{"compound": "rutile (TiO2)", "system": "Tc_Ti defect, μ_tot(q = 0) = 3 μB, μ_tot(q = -1) = 2 μB", "method": "r2SCAN meta-GGA", "remark": "one charge would lose its carrier to a band; depends on the cell's size", "total mass-weighted distortion ΔQ (0/-1) [amu^½ Å]": 1.98, "largest single-atom relaxation between charge states 0 and -1 [Å]": 0.14}
{"compound": "Si2CN4", "space_group": "Aea2", "system": "Sc_C defect", "method": "DD-RSH-CAM", "remark": "this charge state isn't settled", "Sc–N nearest-neighbour bond length for charge +3 [Å]": 2.04, "Sc off-site displacement, q = +3 [Å]": 2.65, "Sc–N nearest-neighbour bond length for charge +1 [Å]": 1.97, "Sc off-site displacement, q = +1 [Å]": 1.62, "Sc–N nearest-neighbour bond length for charge 0 [Å]": 1.81, "Sc off-site displacement, q = 0 [Å]": 1.50}
{"compound": "gaseous GaMe(OiPr)", "system": "name: isopropoxo(methyl)gallium", "method": "binary-encounter-Bethe (BEB) theory on G0W0 levels//ωB97X-D3(BJ)", "remark": "not checked against measurements", "total cross section for ionization by electron impact at 50 eV [Å²]": 16.2, "total cross section for ionization by electron impact at 70 eV [Å²]": 17.2, "total cross section for ionization by electron impact at 100 eV [Å²]": 16.9, "total cross section for ionization by electron impact at 200 eV [Å²]": 13.7, "total cross section for ionization by electron impact at 500 eV [Å²]": 8.29, "total cross section for ionization by electron impact at 1000 eV [Å²]": 5.14}
{"compound": "amorphous mixed oxide of indium, gallium and zinc in the atomic proportions 3:2:1", "system": "O atom (bonded to 2 In and 1 Ga; to 3 In and 1 Ga without the defect; 2.73 Å from the defect) at an O vacancy holding two H (charge 0; as two H on metals; the missing O was bonded to 3 In and 1 Ga; nearest metals In at 2.1 Å, Ga at 2.2 Å, In at 2.4 Å, In at 2.4 Å and Ga at 3.7 Å)", "method": "HSE06 on r²SCAN geometries", "remark": "such values missed their lab check; a learned potential made the glass", "¹⁷O quadrupolar coupling constant C_Q [MHz]": 4.40}
{"compound": "electron-impact appearance of THF⁺ from gaseous Co(CO)2(NO)(thf), with neutral Co(CO)2(NO) and 2 e⁻ as co-products", "system": "thf: tetrahydrofuran", "method": "ωB97M-V//ωB97X-D3(BJ)", "remark": "not checked against measurements; spin-contaminated", "thermochemical reaction threshold ΔE(0 K) [eV]": 9.98}
{"compound": "a-GaZnO (Ga:Zn = 5:1)", "system": "O atom (bonded to 2 Ga and 1 Zn; 3.94 Å from the defect) at interstitial H (charge -1; as H on metal; nearest metals Ga at 1.6 Å, Zn at 1.9 Å, Ga at 3.0 Å, Ga at 3.2 Å and Ga at 3.2 Å)", "method": "r2SCAN meta-GGA", "remark": "such values missed their lab check; a learned potential made the glass; usually not the lowest form at this charge", "¹⁷O quadrupolar coupling constant C_Q [MHz]": -2.86, "electric-field-gradient (EFG) asymmetry η": 0.48}
{"compound": "aqueous [Co(C4H5NO4)(H2O)3] complex", "system": "octahedral, quartet, ligand bound by 1 amine N and 2 carboxyl O; ligand, in any protonation state: L-aspartate", "method": "ωB97M-V/SMD//B3LYP-D4 with no outer waters", "E_HOMO [eV]": -9.328, "LUMO level (possibly a diffuse orbital) [eV]": 0.588, "solvation energy ΔE_solv in implicit solvent [kJ/mol]": -284.7, "dipole magnitude [D]": 23.55}
{"compound": "AlClI3* → AlI3* + Cl* on Al/Cu-terminated η2-CuAl(001) (axes b < c < a)", "method": "RPBE//rev-vdW-DF2", "remark": "this method puts whole depositions too far uphill", "energy of reaction with all species adsorbed separately [eV]": -0.31}
{"compound": "Pb2ZrTiO6", "space_group": "R3m", "system": "Ru on Zr's site", "method": "HSE06 hybrid DFT", "E_ZPL (hole capture, initial charge -1) [eV]": 2.05, "Franck–Condon shift for hole capture at charge -1 [eV]": 0.89, "mean phonon energy of the q → q + 1 hole-capture transition with q = -1 [meV]": 68, "classical hole capture barrier (q = -1) [eV]": 0.38, "photoluminescence peak energy for radiative recombination of a valence-band hole with the defect in charge state -1 [eV]": 1.17, "emission FWHM at 300 K for hole capture in charge state -1 [eV]": 0.62}
{"compound": "6-atom silver nucleus on the clean RuAl(110) surface", "system": "non-reacted adsorption configuration", "method": "GGA-PBEsol", "remark": "the same calculation in r2SCAN+rVV10 missed its lab check; a larger cell may hold a lower, longer shape", "heaped or upright minus flat-lying energy difference [eV]": 0.49}
{"compound": "isolated system of one neutral lutetium atom and one neutral mercury atom", "system": "head-on impact, CM-frame energies, lowest electronic state obtained", "method": "scalar-relativistic MP2", "remark": "not checked against measurements", "r_min at 1 eV [Å]": 2.319, "r_min at 3 eV [Å]": 2.109, "r_min at 10 eV [Å]": 1.825, "r_min at 30 eV [Å]": 1.544, "r_min at 100 eV [Å]": 1.249, "r_min at 300 eV [Å]": 1.004}
{"compound": "the aqueous oxidation of the Si-Si bond of SiF3-Si(OH)3 (a cluster model of silicon) by peracetic acid", "system": "3 further explicit waters, etchant at 1 mol/L, multistep oxidation", "method": "ωB97M-V/SMD//B3LYP-D4", "remark": "this method missed its lab check", "contribution of the gas-phase electronic energy to Δ‡G at T = 25 °C [kJ/mol]": -18.6, "continuum solvation contribution to ΔG‡ at 25 °C [kJ/mol]": -13.8, "ZPE part of the Gibbs barrier (25 °C) [kJ/mol]": 7.3, "thermal enthalpy correction to ΔG‡ (excluding ZPE) at 25 °C [kJ/mol]": -3.2, "entropic barrier −TΔS‡ at 25 °C [kJ/mol]": 63.5}
{"compound": "SiO2 on (11-20)-oriented SiC (4H polytype)", "system": "C atom (bonded to 3 Si at 1.79 to 1.80 Å; 2.1 Å from the defect's centre; 3.6 Å into the 4H-SiC from the interface) at a Si vacancy (charge -2; spin moment 2 μB; 5.3 Å into the 4H-SiC from the interface) in a stack", "method": "HSE06 hybrid DFT", "remark": "one small model of the interface", "ground-state IAO charge of C [e]": -1.17}
{"compound": "2H-MoS2 (P63/mmc) with I on 1% of the S sites (3.7×10²⁰ cm⁻³)", "system": "bulk layered crystal, periodic array of neutral dopants, at the undoped r2SCAN+rVV10 lattice, no spin-orbit coupling", "method": "LAK on r²SCAN+rVV10 geometries", "remark": "not checked against measurements; its carriers are neither clearly free nor bound; the conduction band edge is ill-defined", "doping-induced shift of the lowest sublevel of the split conduction band edge (majority spin) [eV]": -0.196, "spectral weight of the lowest majority-spin level of the split conduction band minimum [%]": 31, "energy shift upon doping of the second-lowest majority-spin level of the split conduction band minimum [eV]": 0.001, "w_2 of the split conduction band minimum (majority spin) [%]": 37, "doping-induced energy shift of the 3rd-lowest sublevel of the split conduction band edge, majority spin [eV]": 0.042, "spectral weight of the third-lowest level into which the conduction band edge splits, majority spin [%]": 21}
{"compound": "cubic GaAs", "system": "Te_As–V_As center, μ_tot(q = +2) = 0 μB, μ_tot(q = +1) = 1 μB", "method": "DD-r²SCAN", "remark": "one charge is never the lowest (negative U); one vibration describes it poorly; such values missed their lab check", "Huang–Rhys factor on the q = +2 potential energy surface, starting from the q = +1 structure": 37, "energy of the effective phonon mode at charge +2, 1D configuration coordinate for the +2/+1 transition [meV]": 12, "Huang–Rhys factor on the q = +1 potential energy surface, starting from the q = +2 structure": 40, "energy of the effective phonon mode at charge +1, 1D configuration coordinate for the +2/+1 transition [meV]": 12, "0 K emission peak width (FWHM) for capture of a CBM electron by the +2 charge state [eV]": 0.12}
{"compound": "baddeleyite (ZrO2)", "system": "Al_Zr–Sc_Zr center, charge -1, spin 1/2, about C1 symmetry, nucleus: Zr with 7 O at 2.05 to 2.30 Å, 4.76 Å from the atom with the most spin", "method": "r²SCAN on HSE06 geometries", "remark": "this charge is never the stable one; the isotropic part is numerically unsure by about 3 MHz; the isotropic part lacks core polarization; in a test radical the isotropic part was over 25% off the all-electron value", "a_iso(⁹¹Zr) [MHz]": -0.14}
{"compound": "wurtzite GaN", "system": "Al_Ga–Sn_Ga center, charge +1, atom: Al with 4 N at 1.87 to 1.91 Å, part of the defect", "method": "r²SCAN ΔSCF", "remark": "such values missed their lab check, which had only other elements", "ΔE_B(Al 2p) relative to Al_Ga (q = 0) [eV]": 0.43, "Al 2p BE shift due to initial-state effects, relative to the Al-on-Ga defect at q = 0 [eV]": 0.43, "final-state component of the Al 2p CLS (vs. Al_Ga with q = 0) [eV]": 0.00}
{"compound": "solution-phase reaction HF + GeF(OH)2(GeH3) → GeH4 + GeF2(OH)2 (solvent: water)", "system": "un-ionized molecules at 1 M in pure water, without explicit solvation", "method": "PBE0-D3(BJ)/SMD//B3LYP-D4", "remark": "checked against only a few measurements; the continuum hydrates HF too weakly", "ΔG of reaction (25 °C) [kJ/mol]": -4.3}
{"compound": "surface reaction Hf(NH)Br(ads) → Hf(HBr)N(ads) on HfN(100) with Hf/N termination", "method": "harmonic transition-state theory on rev-vdW-DF2", "remark": "this method missed its lab check on barriers; the path's real top is probably higher; only an estimate, as no saddle converged", "log10(k_1/s⁻¹), forward step, T = 200 °C": -21.6, "log10(k_1/s⁻¹), forward step, T = 300 °C": -15.4, "log10(k_1/s⁻¹), forward step, T = 400 °C": -11.1, "base-10 logarithm of the reverse reaction rate constant in s⁻¹ at 300 °C": 12.4}
{"compound": "deprotonation of [Sn(C2H4NO2)(OH)3(H2O)] to [Sn(C2H4NO2)(OH)4]⁻ and H⁺ in aqueous solution", "system": "ligand, in any protonation state: glycinate", "method": "PBE0-D3(BJ)/SMD//B3LYP-D4 with 12 explicit outer waters", "remark": "the same calculation in ωB97M-V/SMD missed its lab check; the method's mean absolute error on like measurements is 2.2 log units", "pK_a at 25 °C": 4.0}
{"compound": "initially bare Ge(100), with buckled dimers (p(2×2)), then modified (added O: 3.1 per nm²)", "system": "recoil ejection of Ge from the surface, kick along the outward normal to the Ge atom, which has 1 Ge-Ge and 3 Ge-O bonds to the surface and is outermost, 1.28 nm² cell at 0 K", "method": "r2SCAN meta-GGA", "remark": "this method missed its lab check on differences between elements' cohesive energies", "frozen-geometry removal energy E_rem of neutral Ge [eV]": 7.30}
{"compound": "2H-MoTe2", "space_group": "P63/mmc", "system": "interstitial Fe", "method": "DD-RSH-CAM", "Fe–Te nearest-neighbour bond length for charge +2 [Å]": 2.77, "Fe–Mo nearest-neighbour bond length for charge 0 [Å]": 2.38, "Fe–Mo nearest-neighbour bond length for charge -1 [Å]": 2.42}
{"compound": "hydroxylated monoclinic HfO2(-111), with 2.3 terminal OH and 2.3 bridging OH per nm²", "system": "band of the bend of OH bonded to two Hf (the 4th highest in wavenumber of 4 such; one mode per cell) at the reacting site after the step O-H* + Si(nPr)Cl3 → O-Si(nPr)Cl2* + HCl, 1.3 nm² cell", "method": "r²SCAN+rVV10", "remark": "such values missed their lab check in r2SCAN+rVV10; the product may have lower forms", "ν̃_harm [1/cm]": 761, "harmonic wavenumber with deuterium substituted for hydrogen [1/cm]": 558}
{"compound": "rock-salt phase of Al0.75Sc0.25N containing 8.33 at.% Ti (cation basis) and 8.33 at.% C (anion basis)", "system": "no applied stress, one SQS realization with cell contents Al32Sc12Ti4C4N44", "method": "r²SCAN+rVV10", "ECN of N": 5.8, "mean N bond length [Å]": 2.090, "ECN of C": 5.8, "mean C bond length [Å]": 2.086}